Computed values

[AM05] Ru2Pd2Ca2SiGe3 [C2] (remark: doubtful: it includes the strain energy of another functional's geometry): enthalpy of mixing ΔH_mix from the I-4m2 end members CaPdRuGe2 and CaPdRuSi2 = -1.311 meV/atom